{"compound": "Cu₃SiO₃", "space_group": "P1", "method": "DFT-r2SCAN", "mass per unit volume [g/cm3]": 5.15, "ΔE vs. competing phases [meV atom⁻¹]": 84, "cohesive energy [eV/atom]": 4.98, "N(E_F) [per eV per atom]": 0.11}
{"compound": "VSCl", "space_group": "P21/m", "method": "r2SCAN+rVV10", "mass per unit volume [g/cm3]": 3.29, "ΔE vs. competing phases [meV atom⁻¹]": 32, "cohesive energy [eV/atom]": 4.53}
{"compound": "KTa₁₀W₄₀Te₁₀", "space_group": "I4/m", "method": "DFT-r2SCAN", "mass per unit volume [g/cm3]": 14.20, "ΔE vs. competing phases [meV atom⁻¹]": 164, "cohesive energy [eV/atom]": 6.92, "N(E_F) [per eV per atom]": 0.63}
{"compound": "CuIrO₃", "space_group": "P2/m", "method": "DFT-r2SCAN", "mass per unit volume [g/cm3]": 9.28, "ΔE vs. competing phases [meV atom⁻¹]": 57, "cohesive energy [eV/atom]": 4.73, "N(E_F) [per eV per atom]": 0.32}
{"compound": "Mo₅N₄", "space_group": "Pmmn", "method": "DFT-r2SCAN", "mass per unit volume [g/cm3]": 9.20, "ΔE vs. competing phases [meV atom⁻¹]": 29, "cohesive energy [eV/atom]": 5.71, "N(E_F) [per eV per atom]": 0.37}
{"compound": "Y₂Zn₂TaN₅", "space_group": "C2/m", "method": "DFT-r2SCAN", "mass per unit volume [g/cm3]": 7.21, "ΔE vs. competing phases [meV atom⁻¹]": 113, "cohesive energy [eV/atom]": 5.39}
{"compound": "Ag₂Ir₂O₅", "space_group": "P2/m", "method": "DFT-r2SCAN", "mass per unit volume [g/cm3]": 10.47, "cohesive energy [eV/atom]": 4.47, "N(E_F) [per eV per atom]": 0.476}
{"compound": "KHgAs", "space_group": "P6₃/mmc", "method": "r2SCAN+rVV10", "mass per unit volume [g/cm3]": 6.01, "ΔE vs. competing phases [meV atom⁻¹]": -40, "cohesive energy [eV/atom]": 2.02, "N(E_F) [per eV per atom]": 0.03}
{"compound": "RuV₂O₆", "space_group": "P2₁", "method": "r2SCAN+U", "mass per unit volume [g/cm3]": 5.45, "ΔE vs. competing phases [meV atom⁻¹]": 18}
{"compound": "B1 ZnO", "method": "DFT-PBEsol", "mass per unit volume [g/cm3]": 6.97, "ΔE vs. competing phases [meV atom⁻¹]": 112, "measured": "density 6.91 g/cm³ (rock salt)"}
{"compound": "Mn2Co4AlSi", "space_group": "R-3m", "method": "DFT-r2SCAN", "mass per unit volume [g/cm3]": 7.50, "ΔE vs. competing phases [meV atom⁻¹]": -9, "cohesive energy [eV/atom]": 4.64, "N(E_F) [per eV per atom]": 0.36}
{"compound": "RuReO4", "space_group": "P21", "method": "DFT-r2SCAN", "mass per unit volume [g/cm3]": 9.13, "ΔE vs. competing phases [meV atom⁻¹]": 41, "cohesive energy [eV/atom]": 5.63, "N(E_F) [per eV per atom]": 0.15}
{"compound": "VSiF7", "space_group": "P21/m", "method": "r2SCAN+U+rVV10", "mass per unit volume [g/cm3]": 3.25, "ΔE vs. competing phases [meV atom⁻¹]": 58}
{"compound": "Fe₂ScSbS₅", "space_group": "P2₁", "method": "r2SCAN+rVV10", "mass per unit volume [g/cm3]": 3.99, "ΔE vs. competing phases [meV atom⁻¹]": 239, "cohesive energy [eV/atom]": 4.30}
{"compound": "Fe₄Pt₃O₁₂", "space_group": "P6₃/mmc", "method": "r2SCAN+U", "mass per unit volume [g/cm3]": 7.70, "ΔE vs. competing phases [meV atom⁻¹]": 142}
{"compound": "SrLaAlO₄", "space_group": "I4mm", "system": "treated as non-magnetic", "method": "DFT-r2SCAN", "mass per unit volume [g/cm3]": 5.94, "cohesive energy [eV/atom]": 6.40, "measured": "SrLaAlO4 (tetragonal, I4/mmm): density 5.93 g/cm³"}